When Tb6RhBr10 (P-1) is calculated with r²SCAN+rVV10, the elastic constant (C45) is 3.5 GPa, the elastic constant (C46) is -1.4 GPa and the elastic constant (C56) is -0.5 GPa.
We ran r²SCAN+rVV10 on PbVO3Cl (Pnma) and found that its elastic constant (C11) is 77.8 GPa, its elastic constant (C12) is 18.9 GPa, its elastic constant (C13) is 25.3 GPa, its elastic constant (C22) is 168 GPa, its elastic constant (C23) is 22.7 GPa and its elastic constant (C33) is 85.6 GPa.
When cubic V₃NiAl₂C (Fd3̄m) is calculated with r²SCAN, the elastic constant (C11) is 384 GPa, the elastic constant (C12) is 109 GPa and the elastic constant (C44) is 152 GPa.
We ran r²SCAN on monoclinic Hf₂Ti₂N₃ (C2/m) and found that its elastic constant (C46) is -10.2 GPa.
We ran r²SCAN on Zr2Pd9Zn (P4/mmm) and found that its elastic constant (C11) is 238 GPa, its elastic constant (C12) is 148 GPa, its elastic constant (C13) is 147 GPa, its elastic constant (C33) is 226 GPa, its elastic constant (C44) is 96.6 GPa and its elastic constant (C66) is 87.8 GPa.
We ran r²SCAN+rVV10 on La3Si3Cl2 (C2/m) and found that its elastic constant (C11) is 116 GPa, its elastic constant (C12) is 48.7 GPa, its elastic constant (C13) is 33.7 GPa, its elastic constant (C22) is 105 GPa, its elastic constant (C23) is 46.8 GPa and its elastic constant (C33) is 118 GPa.
When BaNbO2(AsO4) (P21/c) is calculated with r²SCAN, the elastic constant (C11) is 63.0 GPa, the elastic constant (C12) is 54.0 GPa, the elastic constant (C13) is 47.7 GPa, the elastic constant (C22) is 160 GPa, the elastic constant (C23) is 50.8 GPa and the elastic constant (C33) is 110 GPa.
We ran r²SCAN on monoclinic SrMgP₂O₇ (P2₁/c) and found that its elastic constant (C11) is 126 GPa, its elastic constant (C12) is 45.1 GPa, its elastic constant (C13) is 42.2 GPa, its elastic constant (C22) is 148 GPa, its elastic constant (C23) is 37.8 GPa and its elastic constant (C33) is 102 GPa.
When monoclinic Mg₂GaGe (P2₁/m) is calculated with r²SCAN, the elastic constant (C11) is 111 GPa, the elastic constant (C12) is 40.4 GPa, the elastic constant (C13) is 43.5 GPa, the elastic constant (C22) is 120 GPa, the elastic constant (C23) is 18.7 GPa and the elastic constant (C33) is 96.6 GPa.
When orthorhombic Y₃Mg₃Zn₈ (Immm) is calculated with r²SCAN, the elastic constant (C11) is 139 GPa, the elastic constant (C12) is 63.9 GPa, the elastic constant (C13) is 20.4 GPa, the elastic constant (C22) is 75.1 GPa, the elastic constant (C23) is 56.4 GPa and the elastic constant (C33) is 129 GPa.
We ran r²SCAN+rVV10 on monoclinic PtI₃ (C2/c) and found that its elastic constant (C44) is 19.8 GPa, its elastic constant (C55) is 15.2 GPa, its elastic constant (C66) is 14.1 GPa, its elastic constant (C15) is 1.6 GPa, its elastic constant (C25) is -1.1 GPa and its elastic constant (C35) is 3.4 GPa.
We ran r²SCAN on orthorhombic Ag₅Ge (Cmmm) and found that its elastic constant (C11) is 115 GPa, its elastic constant (C12) is 92.1 GPa, its elastic constant (C13) is 85.4 GPa, its elastic constant (C22) is 111 GPa, its elastic constant (C23) is 96.2 GPa and its elastic constant (C33) is 115 GPa.
When Zr2RhIr (Pm) is calculated with r²SCAN, the elastic constant (C44) is 60.8 GPa, the elastic constant (C55) is 8.5 GPa, the elastic constant (C66) is 80.7 GPa, the elastic constant (C15) is 18.8 GPa, the elastic constant (C25) is -5.1 GPa and the elastic constant (C35) is 2.1 GPa.
We ran r²SCAN+rVV10 on C12H12N4O4Zn (P-1) and found that its elastic constant (C24) is 6.6 GPa, its elastic constant (C25) is -0.9 GPa, its elastic constant (C26) is -1.9 GPa, its elastic constant (C34) is 3.2 GPa, its elastic constant (C35) is 0.0 GPa and its elastic constant (C36) is -0.9 GPa.
When SnTe (Pm-3m) is calculated with r²SCAN+rVV10, the elastic constant (C11) is 77.5 GPa, the elastic constant (C12) is 29.8 GPa and the elastic constant (C44) is 1.1 GPa.
When rhombohedral La₃Pt₄ (R3̄) is calculated with r²SCAN, the elastic constant (C15) is -4.9 GPa.